{"compound": "aqueous conversion of [Fe(C3H4N2)(H2O)5]²⁺ (octahedral, quintet, ligand bound by 1 ring N, protonated at ring N) to [Fe(C3H4N2)(H2O)4]²⁺ (trigonal bipyramidal, quintet, ligand bound by 1 ring N, protonated at ring N)", "system": "balanced by liquid water; ligand, in any protonation state: pyrazole", "method": "ωB97M-V/SMD//B3LYP-D4 with no outer waters", "remark": "not checked against measurements", "standard Gibbs energy change at 25 °C [kJ/mol]": 14.0}